Simulation summary

hybrid DFT (HSE06) run on Si, Co in an interstitial position next to substitutional Zn (Co_i–Zn_Si), total magnetic moment 1 μB for q = 0 and 2 μB for q = -1 (remark: the spin is unsure; such energies were too low in their lab check) finished: vertical transition energy for radiative electron capture, initial charge state 0 = 0.63 eV, vertical optical transition energy for electron ionization at q = -1 = 0.87 eV, vertical photoluminescence energy for hole capture at charge -1 = 0.27 eV, vertical hole photoionization energy of the defect in charge state 0 = 0.51 eV
r2SCAN+rVV10 with HSE06 band edges run on ordered Mg0.75Cd0.25Te in P-43m, substitutional H impurity at the Te site (H_Te), ordered alloy (remark: a further charge may be stable; this method missed its lab check) finished: highest stable charge state = 1 e, minimum stable charge q_min = -1 e